K$_{2}$Bi$_{2}$O$_{5}$ (space group No. 1) was studied in GGA-PBEsol, where its formation energy from the elements equals -1.27 eV per atom.
L11 PtCu (space group No. 166) was studied in PET-OMAD-S (machine-learned potential), where its formation energy from the elements equals -0.16 eV per atom.
Hf$_{2}$SnSe$_{6}$ (space group No. 164) was studied in r2SCAN+rVV10+SOC, where its formation energy from the elements equals -1.17 eV per atom.
KCoS$_{2}$ (space group No. 160) was studied in r²SCAN, where its formation energy from the elements equals -0.82 eV per atom.